Calculated properties

cubic carbon (Fd3̄m) by DFT-LDA -> calculated Eg^dir 5.533 eV [lab value: smallest direct gap = 7.3 eV (diamond, Γ25'v to Γ15c)]
Zn4Se2STe (Pm), -0.75% biaxial strain in the (010) plane by DFT (PBEsol) -> calculated Eg^dir 0.821 eV
Pb4As2S5Te2 (R-3m), on the lattice of Pb4Sb2S5Te2 by HSE06 hybrid DFT -> calculated Eg^dir 0.682 eV
indium(III) iodide, ultrathin sheet by DFT (PBE) -> calculated Eg^dir 1.934 eV